Calculated properties

Sn3Ge2Si3 in P3m1, neutral Si-on-Ge antisite (next to 4 Si), 32-atom cell, from the pure elements by DFT (r2SCAN) → formation energy 0.09 eV
La2ZnSi in P21/m, neutral Zn-on-La antisite (next to 4 Si and 3 Zn), 32-atom cell, from the pure elements by BEEF-vdW (remark: doubtful: it includes the strain energy of another functional's geometry) → formation energy 1.86 eV
Pd₁₂Sc₃Sb in P4/mmm, neutral C interstitial, 32-atom supercell, referenced to the pure elements by SG4 (remark: doubtful: it includes the strain energy of another functional's geometry) → formation energy 1.26 eV
Nb3WVC5 in R3m, neutral Nb vacancy (site 2 of 3), 40-atom cell, from the pure elements by r²SCAN+SOC (remark: doubtful: it includes the strain energy of another functional's geometry) → formation energy 4.09 eV
Nb2MoSe6 in P-1, neutral Nb-on-Mo antisite, 36-atom cell, from the pure elements by rVV10 → formation energy -0.86 eV
Ba2Cu2CoO2S2 in I4/mmm, neutral Cu vacancy, 36-atom cell, from the pure elements by DFT (PBEsol) → formation energy 0.39 eV
InAu₃Sc₄ in R-3m, neutral Au-site vacancy (14-fold site), 32-atom supercell, referenced to the pure elements by PET-OMat-S (machine-learned potential) → formation energy 2.20 eV
HfTaSe3Te in P3m1, neutral Ta-on-Hf antisite, 24-atom cell, from the pure elements by DFT (LDA) (remark: doubtful: it includes the strain energy of another functional's geometry) → formation energy 2.05 eV
Zn₇CdS₆Se₂ in P1, neutral Zn-site vacancy (site 5 of 7), 32-atom supercell, referenced to the pure elements by DFT (PBEsol) (remark: doubtful) → formation energy 3.32 eV
AlCr₈Ta₂Hf in P3m1, neutral Ta-site vacancy (next to 3 Al, 12 Cr and 1 Ta), 36-atom supercell, referenced to the pure elements by hybrid DFT (HSE06) (remark: doubtful: it includes the strain energy of another functional's geometry) → formation energy 6.03 eV
Cd2OS in Pnma, neutral Cd interstitial, 32-atom cell, from the pure elements by DFT (PBEsol) → formation energy 1.74 eV
ordered Ta₀.₅Nb₀.₅W₃ in P4/mmm, neutral Nb-on-Ta antisite, 32-atom supercell, referenced to the pure elements by hybrid DFT (HSE06) (remark: doubtful: it includes the strain energy of another functional's geometry) → formation energy 0.09 eV
Pd₂BaGe in P6₃/mmc, neutral Ge-site vacancy, 32-atom supercell, referenced to the pure elements by DFT (LDA) (remark: doubtful: it includes the strain energy of another functional's geometry) → formation energy 2.79 eV
Zn₆HgCdTe₈ in Cm, neutral Te-site vacancy (site 2 of 8), 32-atom supercell, referenced to the pure elements by r²SCAN+D3(BJ)-ATM → formation energy 3.33 eV
Sc₃Si₅ in P1, neutral Sc-site vacancy (10-fold site), 32-atom simulation cell, Si-rich chemical potentials by SCAN+rVV10 (remark: doubtful: it includes the strain energy of another functional's geometry) → formation energy 2.10 eV
SnPb₂Br₆ in R-3m, neutral Pb-on-Br antisite (site 2 of 3), 36-atom supercell, referenced to the pure elements by rVV10 → formation energy 3.92 eV
GaNi₂Co₅ in Amm2, neutral Co-on-Ni antisite (site 1 of 2), 32-atom supercell, referenced to the pure elements by WC (remark: doubtful: it includes the strain energy of another functional's geometry) → formation energy 0.18 eV
Sn₈Cu₅Au₃ in P-3m1, neutral Sn-site vacancy (site 4 of 4), 48-atom supercell, referenced to the pure elements by PET-OMat-S (machine-learned potential) → formation energy 1.19 eV
AuPt₃La₄ in Pmm2, neutral La-site vacancy (next to 7 Pt), 32-atom supercell, referenced to the pure elements by MACE-MPA-0 (machine-learned potential) → formation energy 2.83 eV
AlAu₄Ba₂Ge₃ in P-4m2, neutral Al-on-Au antisite (site 3 of 3), 30-atom supercell, referenced to the pure elements by hybrid DFT (HSE06) (remark: doubtful: it includes the strain energy of another functional's geometry) → formation energy 0.55 eV
MoRh2Co in I4/mmm, neutral Rh vacancy, 32-atom cell, from the pure elements by PET-OMat-S (machine-learned potential) → formation energy 2.67 eV
CoLaSrH₆ in F-43m, neutral Co-site vacancy, 36-atom supercell, referenced to the pure elements by DFT (PBEsol) → formation energy 1.33 eV
Al₃RhNb₂ in P6₃/mmc, neutral Rh-site vacancy, 36-atom supercell, referenced to the pure elements by r²SCAN-L (remark: doubtful: it includes the strain energy of another functional's geometry) → formation energy 2.96 eV
ZrTiI4, neutral I vacancy (site 2 of 4) in a sheet, 36-atom cell, from the pure elements by r²SCAN+D3(BJ)-ATM (remark: doubtful: it includes the strain energy of another functional's geometry) → formation energy 2.83 eV
TaZr₂C₂ in C2/c, neutral interstitial Zr, 30-atom supercell, referenced to the pure elements by DFT (r2SCAN) → formation energy 4.79 eV
Ti₂S₃ in P-31c, neutral interstitial S, 40-atom simulation cell, Ti-rich chemical potentials by hybrid DFT (HSE06) (remark: doubtful: it includes the strain energy of another functional's geometry) → formation energy 5.30 eV
Ta5Mo4Fe in P4/mmm, neutral Ta-on-Fe antisite, 40-atom cell, from the pure elements by SOGGA11 (remark: doubtful: it includes the strain energy of another functional's geometry) → formation energy 0.66 eV
ordered Sn₀.₅Ge₀.₅Te in C2, neutral Ge-on-Sn antisite (site 3 of 3), 36-atom supercell, referenced to the pure elements by optB86b-vdW (remark: doubtful: it includes the strain energy of another functional's geometry) → formation energy 0.42 eV
V₃Ti in Fm-3m, neutral vanadium-on-Ti antisite, 32-atom simulation cell, V-rich chemical potentials by DFT (r2SCAN) → formation energy -0.06 eV
C14 Ir₂Mg, neutral Mg-on-Ir antisite (6-fold site), 36-atom simulation cell, Ir-rich chemical potentials by hybrid DFT (HSE06) (remark: doubtful: it includes the strain energy of another functional's geometry) → formation energy 1.13 eV
MoAg₂Br₆, neutral Mo-on-Ag antisite in a sheet, 36-atom supercell, referenced to the pure elements by DFT (r2SCAN) → formation energy -1.51 eV
CsAgSe4 in P212121, neutral Ag vacancy, 24-atom cell, from the pure elements by hybrid DFT (HSE06) (remark: doubtful: it includes the strain energy of another functional's geometry) → formation energy 1.43 eV